Calculated properties

Within GGA-PBEsol, BiSc3Te2 (space group Cmcm) is found to have an E_f of -1.08 eV atom⁻¹. Sn15ZrMg16P32 (space group #82) was studied in r2SCANh, where its calculated fundamental gap including spin–orbit effects equals 2.14 eV, its ρ equals 3.39 g/cm3 and its energy relative to the most stable decomposition products equals 25 meV per atom. Zn5V4 (space group #139) was studied in r2SCAN+rVV10, where its E_f equals -0.08 eV atom⁻¹. Within r2SCANh, Ag4In3AlSe8O32 (space group #12) is found to have a calculated bandgap of 2.72 eV. Within HSE06, V15PaZn24O64 (space group #8) is found to have a calculated bandgap of 4.22 eV. Cs16Ag8LuSc7Br48 (space group Fm-3m) was studied in HSEsol, where its calculated bandgap equals 4.06 eV. Within r²SCAN, Pt2TiSi (space group Cmcm) is found to have a ρ of 12.89 g/cm3, an energy relative to the most stable decomposition products of 51 meV per atom, a cohesive energy Ec of 6.11 eV atom⁻¹ and a D(EF) of 0.51 per eV per atom. AlCu3Se4 (space group #121) was studied in r²SCAN, where its shear modulus G equals 17 GPa and its modulus of elasticity in tension equals 48 GPa. GdThTe6 (space group Pm) was studied in r2SCAN+rVV10, where its E_f equals -1.02 eV atom⁻¹. Within GGA-PBEsol, Co5Ga6 (space group Immm) is found to have a shear modulus G of 86 GPa and a modulus of elasticity in tension of 223 GPa. Within RPBE, the (100) surface of PdGeSb (space group P21/c) is found to have an E_vac − EF of 4.57 eV. Sn2Lu2O7 (space group #227) was studied in HSEsol, where its volume equals 12.1 Å3/atom. Rh3Pd (space group P4/mmm) was studied in r²SCAN, where its bulk modulus B equals 253 GPa. Within r²SCAN, the (110) surface of Al15BiAg16Te8Se24 (space group #1) is found to have an E_surf of 0.37 J m⁻². beta-Zn3P2O8 was studied in the study of doping limits (r2SCAN, against HSE06's band edges), where its p-type doping limit above the VBM equals 1.74 eV. Fe2Zn11 (space group I-43m) was studied in r²SCAN, where its largest atomic magnetic moment equals 2.21 Bohr magnetons, its Js equals 0.24 T, its absolute DOS spin polarization at EF equals 73 % and its ferromagnetic stabilization energy relative to the lowest competing magnetic order equals 4 meV per magnetic atom.